Cu2O(100) with 5.6 bridging OH per nm² (a model of copper's native oxide), H2O adsorbed on a full inhibitor layer of aniline (bound by aniline + OH* → C6H6N* + H2O; 4.2 per nm²), 1.43 nm² cell by HSE06-D3(BJ)//r2SCAN+rVV10 (remark: r2SCAN+rVV10 missed its lab check on layers' densities and losses) → energy change on adsorption of the intact molecule (negative if bound) -0.32 eV
gaseous Mo(NtBu)2(NMe2), name: bis(tert-butylimido)(dimethylamido)molybdenum by binary-encounter-Bethe (BEB) theory on Hartree-Fock orbitals with an ωB97M-V threshold (remark: not checked against measurements; Hartree-Fock's electronic state may differ from DFT's) → total electron-impact ionization cross section at 50 eV 34.3 Å², total electron-impact ionization cross section at 70 eV 36.6 Å², total electron-impact ionization cross section at 100 eV 35.9 Å², total electron-impact ionization cross section at 200 eV 28.8 Å², total electron-impact ionization cross section at 500 eV 17.0 Å², total electron-impact ionization cross section at 1000 eV 10.3 Å²
OH on fully dehydroxylated α-quartz SiO2(0001), closed by siloxane bridges, molecular adsorption, coverage 0.70 nm⁻² by RPBE-D3//r2SCAN+rVV10 (remark: not checked against measurements; a bond of the surface opens) → electronic adsorption energy ΔE_ads, exothermic negative -1.04 eV
an O vacancy with added N near the interface of amorphous HfO2 on amorphous InGaZn4O7, 0.9 Å into the amorphous InGaZn4O7 from interface 2 by HSE06 (remark: one site in one model; shallow levels aren't counted; includes a wider rearrangement of the stack) → stable charge state q at EF = EV (amorphous InGaZn4O7) 4 e, most stable charge state when EF lies at the CBM of a-InGaZn4O7 -1 e
F/Ge(100)-(2×1) with F-Ge-Ge-F dimers, etch step (*Ge)2GeF2 + HF(g) → (*Ge)GeF3 + *GeH (HF breaking the Ge-Ge back bond; once the site has reacted with 1 F2), supercell cross-section 1.28 nm² by HSE06-D3(BJ)//r2SCAN+rVV10 with a ωB97M-V cluster correction (remark: r2SCAN+rVV10 missed its lab check on barriers) → activation barrier relative to the adsorbed reactants 1.83 eV, saddle-point energy relative to the separated-reactant asymptote 1.34 eV, Ea (reverse) 1.35 eV
N2O on the bare (010) surface of orthorhombic NiSi (Pnma, b the shortest lattice parameter), coverage 0.89 per nm², reacted: split into N2 (on Ni) and O (on Si), 1 N-O bond opened by r2SCAN+rVV10 (remark: not checked against measurements; the thin slab distorts; the surface is metastable, as it has a lower form; other products may be lower) → reactive adsorption energy from the gas (negative if exothermic) -4.75 eV
decomposition CH3CHC* → CH2CHC* + H* over Si-terminated IrSi(011), indexed with b < a < c by harmonic transition-state theory on optB88-vdW//rev-vdW-DF2 (remark: the same calculation in rev-vdW-DF2 missed its lab check on barriers) → lg(k_fwd/s⁻¹) at 200 °C 3.6, lg(k_fwd/s⁻¹) at 300 °C 5.2, lg(k_fwd/s⁻¹) at 400 °C 6.4, base-10 logarithm of the per-site reverse rate constant in s⁻¹ at 300 °C and unit coverages 4.7
the gas-phase dissociation WF3 → WF2 + F by PBE0-D3(BJ)//ωB97X-D3(BJ) (remark: not checked against measurements; a ground state's spin is unsure) → bond dissociation energy at 0 K 5.42 eV